cyclo[C(CHC)CCCHCH] adsorbed on Ru(0001) by r2SCAN+rVV10//rev-vdW-DF2 (remark: the same calculation in rev-vdW-DF2 missed its lab check) -> reaction energy of formation from gaseous CH$_{4}$ and gaseous H$_{2}$ 8.22 eV